## Na<sub>3</sub>YO<sub>3</sub> (Pm-3m)
GGA-PBEsol results
formation energy: -2.2 eV/atom

## CdP<sub>2</sub>O<sub>6</sub> (P-31m)
r2SCAN+D4 results
formation energy: -2.1 eV/atom

## Pb2MgSnTe4 (P2/m)
GGA-PBEsol results
formation energy: -0.5 eV/atom

## CsK<sub>2</sub>Bi (Immm)
r²SCAN results
formation energy: -0.5 eV/atom